First-principles data

HSE gives near-interfacial V_O defect containing 2 added H atoms, a-Al2O3 on a-SiO2 (2.6 Å into the amorphous Al2O3 from interface 1) (remark: one site in one model; not checked against measurements) a binding energy (positive if bound) relative to 2 free H atoms (charge 0 before and after) of 5.99 eV and a binding energy (positive if bound) relative to 2 free H atoms (Fermi level at the CBM of amorphous Al2O3) of 5.99 eV.

HSE predicts that Os replacing Zr in baddeleyite (zirconium dioxide) (charge -1, spin 1/2, about C1 symmetry, nucleus: Os with 6 O at 2.01 to 2.21 Å, part of the defect and with the most spin) (remark: transition-metal guests' couplings missed their lab check; the orbital term is left out, and may be large; the isotropic part lacks core polarization; in a test radical the isotropic part was over 25% off the all-electron value) has an axial ¹⁸⁹Os hyperfine coupling b (A∥ = a + 2b) of -69.8 MHz.

r2SCAN with HSE06 band edges + a polaron self-interaction correction gives K replacing Y in YAG (YAG) (space group Ia-3d) a zero phonon line (electron capture at charge -1) of 4.14 eV, a relaxation energy (electron capture at charge -1) of 1.25 eV, a mean phonon energy (electron capture at charge -1) of 67 meV, a lower bound on the Huang Rhys factor (electron capture at charge -1) of 18.6, a classical barrier to nonradiative capture (electron capture at charge -1) of 1.67 eV and an emission width at 300 K (electron capture at charge -1) of 0.73 eV.

HSE gives Al on Si's site next to N on O's site in Si2N2O (space group Cmc21) (charge 0, spin 1, about C1 symmetry, nucleus: N with 1 Si at 1.75 Å and 1 Al at 1.88 Å, part of the defect and with the most spin) a net p spin on the atom (in its PAW sphere) of 1.083 electrons.

LDA on PBEsol geometries gives a random distribution of silicon vacancies in titanium monosilicide (space group Pnma) (3.1 per 100 lattice sites, or 6% of the Si sites, begun with parallel moments) (remark: relaxed without spin) a density of states at the Fermi level of 0.56 states/(eV atom).

PBEsol on HSE06 geometries predicts that Fe replacing Ga neighboring Si replacing Ga in monoclinic gallium(III) oxide (charge +1, spin 5/2, on the Ga site with 4 O at a mean 1.84 Å and the Ga site with 6 O at a mean 2.00 Å, about Cs symmetry, nucleus: Ga with 4 O at 1.83 to 1.86 Å, 3.28 Å from the atom with the most spin, mean of 2 alike) has a quadrupole coupling eQVzz/h of ⁶⁹Ga of 13.1 MHz and a net spin on the atom (in its Voronoi cell) of 0.009 electrons.

r2SCAN+rVV10 gives one Ne atom in amorphous ZrSiO4 (at one cell's lowest site, centred 2.48 Å from the nearest atom of the undisturbed glass, closest contact Ne to O 2.60 Å, at rest) (remark: a learned potential made the glass) a Bader charge of Ne of -0.02 e, a largest displacement of an atom of the glass of 0.12 Å and a strain energy of the glass of 0.02 eV.

r²SCAN predicts that an O atom (bonded to 1 Ga and 2 Zn; 3.07 Å from the defect) at an O vacancy (charge 0; the missing O was bonded to 2 Ga and 1 Zn; nearest metals Ga at 1.5 Å, Ga at 1.6 Å, Zn at 1.6 Å, Zn at 3.7 Å and Ga at 3.8 Å) in amorphous Ga-Zn mixed oxide with a molar Ga-to-Zn ratio of 2:1 (remark: not checked against measurements; a learned potential made the glass; with the core hole its sign may differ) has an initial-state O 1s binding-energy shift (relative to its element's mean in the defect-free film) of -0.27 eV and an initial-state O 1s binding-energy shift (relative to the same atom without the defect) of -0.13 eV.

r²SCAN predicts that a Ga atom (bonded to 5 O; to 4 O without the defect; 3.82 Å from the defect) at an O vacancy (charge +2; the missing O was bonded to 3 Ga; nearest metals Ga at 1.6 Å, Ga at 2.4 Å, Ga at 3.1 Å, In at 3.3 Å and Ga at 3.6 Å) in amorphous In-Ga mixed oxide with a molar In-to-Ga ratio of 1:5 (remark: such values missed their lab check; a learned potential made the glass; includes a lasting rearrangement of the glass; the sign means little, as η is near 1) has a quadrupole coupling C_Q of ⁷¹Ga of -17.9 MHz and a field-gradient asymmetry η of 0.98.

r2SCAN ΔSCF on r2SCAN+rVV10 geometries predicts that a surface Hf atom (bonded to 4 F and 4 O; 2.2 Å below the adsorbate-free surface's top heavy atom) beside intact adsorbed CF3COOH on fluorinated (-111) surface of monoclinic HfO2 with 18.3 F atoms per nm² (coverage 0.76 per nm²) (remark: its lab check passed, but had no case like this; the surface is metastable, as it has a lower form; its calibration, in a metal, may not carry over; a bond of the surface opens; less sure for a transition metal in a compound) has a core-level Hf 4f7/2 binding energy (from the vacuum level of the adsorbate-free surface, calibrated to one measured line) of 24.77 eV.

r2SCAN + harmonic transition-state theory gives Cl_i diffusion in niobium diboride (space group P6/mmm) (in the slowest direction, within the (001) plane) (remark: not checked against measurements; the real crystal is probably full of vacancies, unlike this ideal one; the small cell strains the interstitial, raising its energy; the small cell strains the saddle, raising its energy; most of the impurity would be trapped at vacancies, so a measured diffusivity would be lower) a log10 of the diffusivity in m²/s (100 °C) of -17.1, a log10 of the diffusivity in m²/s (400 °C) of -12.6, a log10 of the diffusivity in m²/s (800 °C) of -10.5, an activation energy of diffusion (Arrhenius slope at 400 °C) of 0.75 eV and a log10 of the diffusion prefactor D0 in m²/s (400 °C) of -6.9.

r²SCAN gives Re replacing Be in wurtzite beryllium oxide (space group P63mc) a Bader charge of the Re atom (defect charge +4) of 2.78 e, a Bader charge of the Re atom (defect charge +3) of 2.48 e, a Bader charge of the Re atom (defect charge +2) of 2.06 e, a Bader charge of the Re atom (defect charge +1) of 1.61 e, a Bader charge of the Re atom (defect charge 0) of 1.14 e and a Bader charge of the Re atom (defect charge -1) of 0.62 e.

DFT-LDA gives PtSSe over ZrS2 (S, Pt and Se planes from the bottom up) under AbC AcB-to-AbC BaC sliding (sites lettered from the bottom, anions in capitals, strained to a common lattice) (remark: not checked against measurements; the LDA lacks long-range dispersion) an interlayer binding energy (in AbC AcB stacking) of 12.64 meV/Å².

r²SCAN gives a Zn atom (bonded to 4 O; to 5 O without the defect; 3.29 Å from the defect) at an O vacancy holding two H (charge 0; as two H on metals; the missing O was bonded to 1 In and 3 Zn; nearest metals Zn at 1.9 Å, Zn at 2.0 Å, In at 2.1 Å, Zn at 2.7 Å and Zn at 2.9 Å) in amorphous In-Zn mixed oxide with a molar In-to-Zn ratio of 1:2 (remark: such values missed their lab check; a learned potential made the glass) a quadrupole coupling C_Q of ⁶⁷Zn of 19.8 MHz and a field-gradient asymmetry η of 0.41.

r2SCAN with semicore states predicts that an In atom (bonded to 6 O at 2.08 to 2.32 Å) in amorphous In-Ga mixed oxide with a molar In-to-Ga ratio of 3:1 (defect-free, quenched sample 7) (remark: such values missed their lab check, which had only other elements; a learned potential made the glass) has a quadrupole coupling C_Q of ¹¹⁵In of -172 MHz.

DD-PBE0 on HSE06 geometries gives Ga on Hf's site next to Si on Hf's site in HfZrO4 (space group Pc) (polar orthorhombic phase, Hf and Zr in alternate (001) planes, charge 0, spin 1/2, about C1 symmetry, nucleus: O with 1 Si at 1.74 Å and 1 Zr at 2.39 Å, with the most spin) (remark: a lower, rearranged state exists) an isotropic ¹⁷O hyperfine coupling a of -44.3 MHz, an axial ¹⁷O hyperfine coupling b (A∥ = a + 2b) of -110 MHz, a quadrupole coupling eQVzz/h of ¹⁷O of -10.7 MHz and a net spin on the atom (in its Voronoi cell) of 0.696 electrons.